Computed values

crystal, system, functional, remark, result
α-cristobalite SiO2(101) with 4.9 F per nm², "ligand transfer F* + BF2Cl → Cl* + BF3, which hands Cl to a top Si atom (originally bonded to 3 O and 1 F), 1.63 nm² cell", transition-state theory on RPBE//r2SCAN+rVV10, r2SCAN+rVV10 missed its lab check on barriers, "log10 of the rate per vacant site in s⁻¹ for barrier crossing from the gas phase, 1 Torr and 150 °C -18.7; log10 of the rate per vacant site in s⁻¹ for barrier crossing from the gas phase, 1 Torr and 250 °C -15.0; log10 of the rate per vacant site in s⁻¹ for barrier crossing from the gas phase, 1 Torr and 350 °C -12.4"
(111) face of silicon capped with hydrogen atoms, "reaction GeCl2(g) + H* → GeHCl2* (insertion in a surface bond) at a surface Si atom, cell cross-section 1.15 nm² parallel to the surface", transition-state theory on HSE06-D3(BJ)//r2SCAN+rVV10, not checked against measurements, "log₁₀ of the rate of crossing the barrier from the gas, per free site, in s⁻¹, at p = 1 Torr and T = 400 °C -2.9; log₁₀ of the rate of crossing the barrier from the gas, per free site, in s⁻¹, at p = 1 Torr and T = 600 °C -1.9; log₁₀ of the rate of crossing the barrier from the gas, per free site, in s⁻¹, at p = 1 Torr and T = 800 °C -1.2; log₁₀ of the rate of crossing the barrier from the gas, per free site, in s⁻¹, at p = 1 Torr and T = 1000 °C -0.7; log10(k/s⁻¹) from the adsorbed state at 400 °C 4.0; log10(k/s⁻¹) from the adsorbed state at 600 °C 5.9"
"Si0.5Ge0.5(100) with OH on the Si end and H on the Ge end of every dimer, alternating sides along the dimer row", "reaction O-H* + InMe3 → O-InMe2* + CH4 (first ligand exchange), cell cross-section 1.22 nm² parallel to the surface", transition-state theory on rev-vdW-DF2//r2SCAN+rVV10, r2SCAN+rVV10 missed its lab check on barriers; one random arrangement of the alloy, "log₁₀ of the rate of crossing the barrier from the gas, per free site, in s⁻¹, at p = 1 Torr and T = 100 °C 2.0; log₁₀ of the rate of crossing the barrier from the gas, per free site, in s⁻¹, at p = 1 Torr and T = 200 °C 1.4; log₁₀ of the rate of crossing the barrier from the gas, per free site, in s⁻¹, at p = 1 Torr and T = 300 °C 1.0; log₁₀ of the rate of crossing the barrier from the gas, per free site, in s⁻¹, at p = 1 Torr and T = 400 °C 0.8; log10(k/s⁻¹) from the adsorbed state at 100 °C 5.0; log10(k/s⁻¹) from the adsorbed state at 200 °C 6.6"
"Ge(100)-(2×1), with one H on each dimer atom", "etch step (*Ge)2(*GeH)GeH + N2O(g) → (*Ge)2GeH-O-*GeH + N2(g) (N2O inserting O into the Ge-Ge dimer bond), 1.28 nm² cell", transition-state theory on HSE06-D3(BJ)//r2SCAN+rVV10 with a ωB97M-V cluster correction, r2SCAN+rVV10 missed its lab check on barriers; a lower path may exist, "base-10 logarithm of the reaction rate in s⁻¹ per unoccupied site, starting from the gaseous reactant at 1 Torr and 25 °C -29.4; base-10 logarithm of the reaction rate in s⁻¹ per unoccupied site, starting from the gaseous reactant at 1 Torr and 250 °C -15.5; base-10 logarithm of the reaction rate in s⁻¹ per unoccupied site, starting from the gaseous reactant at 1 Torr and 600 °C -8.0; log10(k/s⁻¹) for barrier crossing from the adsorbed state at 25 °C -22.2; log10(k/s⁻¹) for barrier crossing from the adsorbed state at 250 °C -7.7"